formula & space group & case & functional & remark & result & expt. \\
\hline
Sn$_{2}$Ge$_{2}$Si$_{3}$ & Cm, no. 8 & B$_{\mathrm{Si}}$ center (site 4 of 6), 1 out of 18 & HSE & - & calculated widest gap near the Fermi level 0.356 eV; calculated gap between filled and empty levels 0.000 eV & - \\
TiMo$_{3}$S$_{7}$Se & Pm, no. 6 & v$_{\mathrm{S}}^{×}$ center (site 7 of 7), 24-atom simulation cell, with respect to the elemental phases & rVV10 & - & formation energy 3.2 eV & - \\
shortite Na$_{2}$Ca$_{2}$C$_{3}$O$_{9}$ & - & B$_{\mathrm{C}}$ center (site 1 of 2), 1 out of 6 & r²SCAN+rVV10 & - & net spin moment of the cell 1 μB; largest spin moment on one atom 0.315 μB & - \\
protactinium diphosphide & P4/nmm, no. 129 & v$_{\mathrm{P}}^{×}$ center (8-fold site), in the phosphorus-rich limit, using a cell of 24 atoms & LDA+SOC & doubtful: it includes the strain energy of another functional's geometry & formation energy 2.0 eV & - \\
CaMgYZn (110) & P4mm, no. 99 & 10.1 Å slab & GGA-PBEsol & - & calculated band gap 0.0 eV & - \\
IrO2 & P42/mnm & (101) surface, 7.7 Å film & HSE & doubtful: it includes the strain energy of another functional's geometry & surface energy 2.0 J/m² & - \\
RbAuSe & Cmcm & (100) surface, 13.5 Å film & DFT-LDA & - & electron affinity 3.1 eV & - \\
H$_{2}$MnOCl$_{2}$ (100) & Pnma, no. 62 & 13.3 Å slab & PBEsol+DMFT & - & calculated band gap 5.0 eV & - \\
ReOF$_{2}$ & - & Bi$_{\mathrm{Re}}$ center in a sheet, 1 out of 8 & r²SCAN & doubtful & electron affinity 6.8 eV & - \\
Fe$_{2}$Pt$_{2}$PdMn$_{3}$ & C2/m, no. 12 & - & SOGGA & - & magnetic moment 2.0 μB per atom & - \\
CaScTiPt$_{2}$ (100) & I$\bar{4}$m2, no. 119 & 13.1 Å slab & r²SCAN & - & density of states within about 0.2 eV of the Fermi level 0.950 states/eV per atom & - \\
Mg$_{2}$CdHgSe$_{4}$ & I$\bar{4}$, no. 82 & - & GGA-PBEsol & - & hole mass (harmonic mean over directions) 0.294 m_e; shear modulus (Hill average) 14.69 GPa; Young's modulus (Hill average) 40.10 GPa; elastic constant C11 59.84 GPa; elastic constant C12 43.57 GPa; elastic constant C13 44.02 GPa & - \\
SnSe$_{5}$ & C2/m, no. 12 & - & HSE12s & - & calculated smallest direct gap 1.409 eV & - \\
hcp aluminium (10$\bar{1}$1) & - & 6.5 Å slab & r²SCAN+D3(BJ)-ATM & - & surface energy 1.1 J/m² & Al (Fm-3m): mean surface energy 1.08 J/m² (at the melting point) \\
dicalcium manganate (010) & Pbam, no. 55 & 13.9 Å slab & HSE & - & calculated band gap 2.9 eV & - \\
SrPtIn (10$\bar{1}$0) & P$\bar{6}$2m, no. 189 & 19.7 Å slab & HSE & doubtful: it includes the strain energy of another functional's geometry & surface energy 0.8 J/m² & - \\
NbVSb$_{4}$ (010) & Cm, no. 8 & 3.6 Å slab & r²SCAN & - & magnetic moment 0.2 μB per atom & - \\
CoGaGe (100) & P4/nmm, no. 129 & 9.8 Å slab & GGA-PBEsol & - & density of states within about 0.2 eV of the Fermi level 0.508 states/eV per atom; largest spin moment on one atom 0.000 μB & - \\
titanite-type CaGe$_{2}$O$_{5}$ & C2/c, no. 15 & Nb$_{\mathrm{Ge}}$ center (6-fold site), 1 out of 8 & r²SCAN+rVV10 & - & substitution energy -2.4 eV & - \\
PtCu3 & Pm-3m & Au substituting for Pt, 1 in 8 & r²SCAN+SOC & - & density of states within about 0.4 eV of the Fermi level 0.387 states/eV per atom & - \\
Sr$_{8}$Te$_{3}$Se$_{3}$ & C2/m, no. 12 & - & GGA-PBEsol & - & density of states within about 0.4 eV of the Fermi level 0.300 states/eV per atom; energy of mixing from Sr4Te3 and Sr4Se3 in the R-3m structure 20.77 meV/atom & - \\
Ag$_{3}$SnSe$_{4}$ & Fmm2, no. 42 & - & MS1 & - & density of states within about 0.4 eV of the Fermi level 0.521 states/eV per atom & - \\
scheelite-type barium tungsten oxide & I4$_{1}$/a, no. 88 & - & mBEEF & - & formation energy -2.9 eV per atom & formation enthalpy -407.7 kcal/mol, or -2.947 eV/atom (298 K) \\
Hf$_{3}$MnIr$_{2}$ (110) & P4/mmm, no. 123 & 9.2 Å slab & HSE & - & work function 4.1 eV & - \\